According to transition-state theory on rev-vdW-DF2//r²SCAN+rVV10, the etch step (*Ge)Ge(OH)3 + H2O(g) → *GeH + Ge(OH)4(g) (H2O breaking the last Ge-Ge back bond; once the site has reacted with 2 H2O) on (100) germanium with a 2×1 dimer reconstruction and every dimer atom singly H-terminated (simulation cell of 1.28 nm²) (remark: r2SCAN+rVV10 missed its lab check on barriers) has a decadic logarithm of the barrier-crossing frequency per vacant site in s⁻¹ from the gas at 1 Torr and 25 °C of -17.9, a decadic logarithm of the barrier-crossing frequency per vacant site in s⁻¹ from the gas at 1 Torr and 250 °C of -9.4, a decadic logarithm of the barrier-crossing frequency per vacant site in s⁻¹ from the gas at 1 Torr and 600 °C of -4.8, a log10 of the elementary-step rate constant in s⁻¹ from the adsorbed state at T = 25 °C of -14.4, a log10 of the elementary-step rate constant in s⁻¹ from the adsorbed state at T = 250 °C of -3.2 and a log10 of the elementary-step rate constant in s⁻¹ from the adsorbed state at T = 600 °C of 2.7.

At the transition-state theory on rev-vdW-DF2//r²SCAN+rVV10 level, the etch step (*O)2SiF2 + FNO(g) → (*O)SiF3 + *ONO (FNO breaking the Si-O back bond; once the site has reacted with 1 HF) on a-SiO₂ (4.1 F/nm²) (reacting Si: initial d(Si-F) = 1.56, 1.57 Å, d(Si-O) = 1.60, 1.60 Å, 1.60 Å bond broken, 1.45 nm² supercell) (remark: r2SCAN+rVV10 missed its lab check on barriers; a lower path may exist; one patch of a glass that a learned potential made; one site of one small amorphous model; the surface is metastable, as it has a lower form) shows a decadic logarithm of the barrier-crossing frequency per vacant site in s⁻¹ from the gas at 1 Torr and 25 °C of -0.6, a decadic logarithm of the barrier-crossing frequency per vacant site in s⁻¹ from the gas at 1 Torr and 250 °C of -0.1, a decadic logarithm of the barrier-crossing frequency per vacant site in s⁻¹ from the gas at 1 Torr and 600 °C of 0.4, a log10 of the elementary-step rate constant in s⁻¹ from the adsorbed state at T = 25 °C of 5.4, a log10 of the elementary-step rate constant in s⁻¹ from the adsorbed state at T = 250 °C of 7.8 and a log10 of the elementary-step rate constant in s⁻¹ from the adsorbed state at T = 600 °C of 9.1.